First-principles data

According to MS2, Ge3 Ti5 (space group P6$_3$/mcm) has a density of states within about 0.4 eV of the Fermi level of 0.657 states/eV per atom.

According to r2SCAN meta-GGA, Zn$_{\mathrm{Sn}}$ in A15 Nb$_3$Sn (25% Zn) has a density of states within about 0.4 eV of the Fermi level of 1.182 states/eV per atom.